Simulation summary

Tb<sub>2</sub>MgTiO<sub>6</sub> in P2<sub>1</sub>/c, No. 14 by an optimally tuned hybrid (PBE-based) (remark: 4f levels left out) => offset of the lowest direct gap above the band gap, calculated with the optimally tuned hybrid 0.15 eV, tuned fraction of short-range exact exchange 25.7 %, spread Ω of the Wannier function used in the optimal tuning 1.28 Å²
KDyO2 in R-3m by an optimally tuned hybrid (PBE-based) (remark: 4f levels left out) => offset of the lowest direct gap above the band gap, calculated with the optimally tuned hybrid 0.11 eV, tuned fraction of short-range exact exchange 26.7 %, spread Ω of the Wannier function used in the optimal tuning 1.29 Å²